We ran RPBE//rev-vdW-DF2 on Co(CO)3(NO) adsorbed on Co/Si-terminated CoSi(100) precovered with 6.8 Cl per nm² (1.17 nm² cell) (remark: a rough estimate, and no saddle; the path's top lies elsewhere) and found that its energy to press the molecule through the layer, relative to the gas is 2.61 eV.

When Ir(CH2CHCH2)3 adsorbed on Ir(211) precovered with 7.7 NH per nm² (1.82 nm² cell) is calculated with rev-vdW-DF2 (remark: a rough estimate, and no saddle), the energy to press the molecule through the layer, relative to the gas is 0.25 eV.

When adsorbed SiH₄ on Si-terminated TaSi₂(10-12) carrying 6.5 pre-adsorbed I per nm² (slab cell with a surface area of 1.53 nm²) is calculated with optB88-vdW//rev-vdW-DF2 (remark: the search may have missed a lower arrangement of the layer; a rough estimate, and no saddle; the path's top lies elsewhere), the energy to press the molecule through the layer, relative to the gas is 1.51 eV.

When Al(CH3)3 adsorbed on Al-terminated Al3Ti(110) precovered with 3.6 CH3CH(CH3)O per nm² (1.4 nm² cell) is calculated with optB88-vdW//rev-vdW-DF2 (remark: a rough estimate, and no saddle), the energy to press the molecule through the layer, relative to the gas is 0.01 eV.